First-principles data

Mn4Cu3Ga (space group P4/mmm) was studied in r2SCAN, where its volume per atom equals 13.4 A^3/atom.
Within PBEsol, YTh3Cr8Al6C6 (space group Cm) is found to have a calculated energy gap of 0.00 eV.
BaMnSc2S5 (space group Cmcm) was studied in r2SCAN, where its enthalpy of formation equals -2.01 eV/atom.
A (113) slab of Zr2IrPd5 (space group P4/mmm) was studied in r2SCAN, where its work function φ equals 4.49 eV.
Within r²SCAN+rVV10, NiScSe (space group P21/m) is found to have a volume per atom of 18.2 A^3/atom.
Co2FeSe3 (space group P21/m) was studied in r²SCAN+rVV10, where its volume per atom equals 20.1 A^3/atom.
Ga8Si (space group C2/m) was studied in r2SCAN, where its enthalpy of formation equals 0.04 eV/atom.
Within r²SCAN+rVV10, Li2BiO2(IO3) (space group Pnnm) is found to have a volume per atom of 13.5 A^3/atom.
Within r²SCAN+rVV10, AgSbTe3 (space group C2/m) is found to have a crystallographic density D_x of 6.92 g cm⁻³, an energy relative to the most stable decomposition products of 12 meV/atom, an E_coh per atom of 2.77 eV/atom and an electronic density of states at the Fermi level N(E_F) of 0.37 per eV per atom.
Within HSE06, ordered Mg0.5Zn0.5S (space group I-42d) is found to have a calculated minimum direct band gap of 3.98 eV.
Nb2O4(SeO3) (space group P-1) (spin-paired calculation) was studied in r²SCAN+rVV10, where its enthalpy of formation equals -2.23 eV/atom.
Within r2SCAN, the (101) surface of ThMnAl (space group Imma) is found to have a work function φ of 3.14 eV.
Within r²SCAN+rVV10, Cu4CrSe5 (space group R3m) (remark: the magnetic order is undecided) is found to have a maximum magnetic moment on an individual atom of 2.91 μB, a volume magnetization μ_0M of 0.16 T, a magnitude of the spin polarization at the Fermi level of 12 % and a lowest energy among non-FM spin configurations, referenced to FM of 0.0 meV per magnetic atom.
ordered Mg2Ge0.25Si0.75O4 (space group P-4m2) was studied in r2SCAN, where its crystallographic density D_x equals 3.78 g cm⁻³, its energy relative to the most stable decomposition products equals 43 meV/atom and its E_coh per atom equals 5.66 eV/atom.
Within r²SCANh, BaCu2S2 (space group I41/amd) is found to have a magnetic moment of 0.00 μB per atom.
Bi2TaO5 (space group P2/c) was studied in r²SCAN+rVV10, where its magnetic moment equals 0.00 μB per atom.
Within PBEsol, TiW2Co (space group Fm-3m) (remark: the magnetic order is undecided) is found to have a maximum magnetic moment on an individual atom of 1.06 μB, a volume magnetization μ_0M of 0.00 T, a magnitude of the spin polarization at the Fermi level of 0.00 % and a lowest energy among non-FM spin configurations, referenced to FM of -2 meV per magnetic atom.
Within r2SCAN, PdHfO4 (space group P21) is found to have a crystallographic density D_x of 8.74 g cm⁻³, an energy relative to the most stable decomposition products of 41 meV/atom and an E_coh per atom of 5.72 eV/atom.
Within r2SCAN, MnCoGe2 (space group P21/m) is found to have a volume per atom of 15.1 A^3/atom.
Hf2V5Ni3 (space group P-3m1) was studied in r2SCAN, where its enthalpy of formation equals -0.14 eV/atom.
La2CoZn4 (space group P4/nmm) (double counting: fixed, kelvin: 600) was studied in PBEsol+DMFT at 600 K with a fixed double counting, where its smaller of the magnetic-ion shares of the valence and conduction band edge states in DMFT, taken as 0 when no gap exists or a wide band sets it equals 0.00 %.
Ag5S3 (space group P21/m) was studied in r²SCAN+rVV10, where its enthalpy of formation equals -0.02 eV/atom.
GaZr2MoN5 (space group P3) was studied in r2SCAN, where its crystallographic density D_x equals 6.22 g cm⁻³, its energy relative to the most stable decomposition products equals 147 meV/atom, its E_coh per atom equals 5.95 eV/atom and its electronic density of states at the Fermi level N(E_F) equals 0.14 per eV per atom.
Within AFQMC on the volume (with the RPA's size correction), potassium hexafluoroantimonate (KSbF6) (space group Fm-3m) is found to have an equilibrium volume V_0 from auxiliary-field QMC of 22.57 A^3/atom and a relative AFQMC correction to the equilibrium volume of -2.6 %.